Calculated properties

PdAuIn2 [P-3m1] | GGA-PBEsol | compression modulus: 99 GPa
CsMnO2 [Fd-3m] | GGA-PBEsol | enthalpy of formation: -1.55 eV/atom
delafossite InAgO2 [R-3m], +3.38% shear strain between [1-100] and [11-20] | CHGNet 0.3.0 (machine-learned potential) | energy relative to the unstrained structure: 1.713 meV/atom | τ_shear: 1.027 GPa
rhombohedral BiFeO3 [R3c], sheared by +5.4% between the [0001] and [11-20] axes | vdW-DF-cx | magnetic moment: 0.00 μB per atom [lab value: BiFeO3 (perovskite): saturation moment per atom = 0.01 μB (in a saturating field, 5 K, weak ferromagnetism of canted antiferromagnet, epitaxial film, SQUID magnetometry)]